Simulation summary

Q: What does r2SCAN+rVV10 give for InGa2Al2N5 (Cm) (remark: doubtful: it includes the strain energy of another functional's geometry)?
A: The enthalpy of mixing ΔH_mix from the Cm end members Ga3Al2N5 and In3Al2N5 is 14.39 meV per atom.